First-principles data

PBEsol on HSE06 geometries run on c-boron nitride, Fe-for-B substitution, charge 0, spin 5/2, about Td symmetry, nucleus: B with 4 N at 1.56 Å, 3.61 Å from the atom with the most spin, mean of 6 alike finished: isotropic hyperfine parameter a for ¹¹B = -0.01 MHz, axial part b of the boron-11 hyperfine tensor (where A∥ = a + 2b) = 0.51 MHz, ¹¹B nuclear quadrupole coupling eQV_zz/h = -0.05 MHz, Voronoi spin population of the atom = 0.000 electrons